First-principles data

| Crystal | Symmetry | System | Theory | Density of states within about 0.2 eV of the Fermi energy [states/eV per atom] | avg. Fermi velocity vF [10⁵ m/s] |
|---|---|---|---|---|---|
| NbMo | Cmmm | at 8 GPa | DFT-LDA | 0.565 | 8.494 |